Computed values

| Formula | Space group | Theory | V/N [Å3/atom] |
|---|---|---|---|
| tetragonal Zn2RhSc | I4/mmm | r2SCAN-L | 15.4 |
| Hf2CSn | R-3m | optB86b-vdW | 17.4 |
| tetragonal GaW2P | P4mm | r2SCAN+rVV10 | 14.4 |
| monoclinic Bi2HgCdAs2 | Pm | optPBE-vdW | 29.6 |